Simulation summary

Formula, Case, Method, Remark, Transition-state energy relative to the separated reactants [eV], "E_TS − E_IS, with the adsorbed state as initial state (IS) [eV]", E(adsorbed products) − E(separated reactants) [eV], Reaction energy from the separated reactants to the separated products [eV]
amorphous SiO2 with 4.1 OH per nm², "reaction O-[C4H12NSi]* + WCl5 → O-WCl4* + [C4H12NSi]Cl at a full inhibitor layer of bis(dimethylamino)dimethylsilane (bound by SiMe2(NMe2)2 + H* → SiC4H12N* + C2H7N; 2.1 per nm²), 1.45 nm² cell", HSE06-D3(BJ)//r2SCAN+rVV10, not checked against measurements; one patch of a glass that a learned potential made; the slab has a lower form, 1.91, 3.01, 0.14, 0.08